DFT results

When orthorhombic SrPdNiAl5 in Imm2 is calculated with r2SCAN, the average DOS within approximately ±0.2 eV of the Fermi level is 0.308 states/eV per atom, the G_Hill is 53.32 GPa, the polycrystalline Young's modulus (Hill) is 131.6 GPa, the Poisson's ratio (Hill) is 0.234, the polycrystalline longitudinal elastic wave velocity vl is 5.888 km/s and the transverse acoustic velocity vT in polycrystalline form is 3.468 km/s.